Calculated properties

When triclinic InAl2Ga3N6 (P1, #1) is calculated with MN15-L, the electron effective mass is 0.21 m_e.
When tetragonal SnSiS4 (I-4, #82) is calculated with TASK, the electron effective mass is 1.24 m_e.